tungsten nitride WN2 [P6_3/mmc] by DFT (PBE) => calculated smallest direct gap 1.720 eV